r2SCAN run on ordered In0.125Ga0.75Al0.125N [Pm, monoclinic], +0.5% (010) biaxial strain finished: energy relative to the unstrained structure = 0.715 meV atom⁻¹, average in-plane normal stress (+ tensile, − compressive) = 1.925 GPa
GFN1-xTB (tight binding) run on Al7P2As5 [R3m, rhombohedral], +1% (0001) biaxial strain finished: energy relative to the unstrained structure = 1.795 meV atom⁻¹, average in-plane normal stress (+ tensile, − compressive) = 1.324 GPa
MACE-MPA-0 (machine-learned potential) run on Ta2VMn [P2/m], +1% biaxial strain in the (001) plane finished: energy relative to the unstrained structure = 2.903 meV atom⁻¹, average in-plane normal stress (+ tensile, − compressive) = 2.997 GPa
PET-OMAD-S (machine-learned potential) run on GeSi2O6 [C222, orthorhombic], -0.75% [001] uniaxial strain finished: energy relative to the unstrained structure = 0.191 meV atom⁻¹, uniaxial stress (tension positive) = -0.561 GPa
CHGNet 0.3.0+D3(BJ) (machine-learned potential) run on ZrHfSiO6 [P2, monoclinic], +3% [010] uniaxial strain finished: energy relative to the unstrained structure = 1.785 meV atom⁻¹, uniaxial stress (tension positive) = 0.878 GPa
r2SCAN+rVV10 run on Hf3ZrO8 [Pmm2], -1.5% biaxial strain in the (010) plane finished: energy relative to the unstrained structure = 5.227 meV atom⁻¹, average in-plane normal stress (+ tensile, − compressive) = -5.174 GPa
rigid-ion Morse (force field) run on scandium aluminate (ScAlO3) [R3c, rhombohedral], -1% [1-100] uniaxial strain finished: energy relative to the unstrained structure = 1.009 meV atom⁻¹, uniaxial stress (tension positive) = -3.183 GPa
r2SCAN run on ordered Ga0.5In0.5As0.25Sb0.75 [Pm, monoclinic], (100)-plane biaxial strain: -3%, cell clamped out of plane finished: energy relative to the unstrained structure = 23.21 meV atom⁻¹, average in-plane normal stress (+ tensile, − compressive) = -4.317 GPa